Calculated properties

According to r²SCAN+rVV10, WTe2 (R-3m) has a shear modulus μ of 23 GPa and a Young's modulus of 59 GPa. As measured, WTe2 (Pmn21) has a Young's modulus of 149.1 GPa (monolayer).
According to r²SCAN+rVV10, Re1 S4 Tc1 Tl2 (#1) has a shear modulus μ of 14 GPa and a Young's modulus of 38 GPa.
At the r²SCAN+rVV10 level, As6 Cs3 P1 (#76) shows a shear modulus μ of 5 GPa and a Young's modulus of 14 GPa.
According to r²SCAN, wollastonite-type CaGeO₃ has a shear modulus μ of 41 GPa and a Young's modulus of 107 GPa. Measurements on CaGeO3 (perovskite, Pnma) find a shear modulus of 109 GPa (isotropic aggregate value).
At the r²SCAN+rVV10 level, B2 Rh3 Tb1 (#191) shows a shear modulus μ of 117 GPa and a Young's modulus of 302 GPa.
At the r²SCAN level, P3 S1 Sc4 (#221) shows a shear modulus μ of 75 GPa and a Young's modulus of 182 GPa.
At the r²SCAN level, GaAl2BO6 (Pna21) shows a shear modulus μ of 129 GPa and a Young's modulus of 323 GPa.
At the PBEsol level, ZrRhAs (F-43m) shows a shear modulus μ of 63 GPa and a Young's modulus of 168 GPa.